The point defect V(Zn) in ZnTe (net magnetization 0 μB (q = 0), 1 μB (q = -1)) was studied in HISS (remark: the spin is unsure; one vibration describes it poorly; from an extrapolated curve; such values missed their lab check), where its Huang–Rhys factor for lattice relaxation after the charge-state change -1 → 0, evaluated in charge state 0 equals 52.
Within r2SCAN meta-GGA, B(Si)–C(Si) in beta-Si3N4 (net magnetization 1 μB (q = -2), 0 μB (q = -3)) (remark: the pair isn't bound at some charges; one vibration describes it poorly; such values missed their lab check) is found to have a Huang–Rhys factor for lattice relaxation after the charge-state change -3 → -2, evaluated in charge state -2 of 31, an accepting-mode phonon energy ħΩ for charge state -2, along the -2/-3 configuration coordinate of 79 meV, a Huang–Rhys factor for lattice relaxation after the charge-state change -2 → -3, evaluated in charge state -3 of 19, an accepting-mode phonon energy ħΩ for charge state -3, along the -2/-3 configuration coordinate of 90 meV and an emission FWHM at 0 K for hole capture in charge state -3 of 0.61 eV.
W on Al's site in α-Al2O3 (R-3c) (net spin 0 μB at charge -3 and 1 μB at charge -4) was studied in r2SCAN meta-GGA (remark: one charge is never the lowest (negative U); a lower electronic state was found; an unsure charge correction; one vibration describes it poorly; a lower state was found; such values missed their lab check), where its Huang–Rhys factor for lattice relaxation after the charge-state change -4 → -3, evaluated in charge state -3 equals 38, its accepting-mode phonon energy ħΩ for charge state -3, along the -3/-4 configuration coordinate equals 41 meV and its accepting-mode phonon energy ħΩ for charge state -4, along the -3/-4 configuration coordinate equals 45 meV.
Within DD-r2SCAN, N(Si)–O(i) in Si (net magnetization 0 μB (q = +1), 1 μB (q = 0)) (remark: one vibration describes it poorly; such values missed their lab check) is found to have a Huang–Rhys factor for lattice relaxation after the charge-state change 0 → +1, evaluated in charge state +1 of 7.6, an accepting-mode phonon energy ħΩ for charge state +1, along the +1/0 configuration coordinate of 29 meV, a Huang–Rhys factor for lattice relaxation after the charge-state change +1 → 0, evaluated in charge state 0 of 28 and an accepting-mode phonon energy ħΩ for charge state 0, along the +1/0 configuration coordinate of 22 meV.
Al(Si)–V(O) in α-quartz SiO2 (M_tot = 0 μ_B at q = +1, M_tot = 1 μ_B at q = 0, metastable state at q = +1) was studied in HSE06 hybrid DFT (remark: it has rearranged away from the named sites; one charge is never the lowest (negative U); one vibration describes it poorly; such values missed their lab check), where its Huang–Rhys factor for lattice relaxation after the charge-state change 0 → +1, evaluated in charge state +1 equals 93, its accepting-mode phonon energy ħΩ for charge state +1, along the +1/0 configuration coordinate equals 30 meV, its Huang–Rhys factor for lattice relaxation after the charge-state change +1 → 0, evaluated in charge state 0 equals 100 and its accepting-mode phonon energy ħΩ for charge state 0, along the +1/0 configuration coordinate equals 26 meV.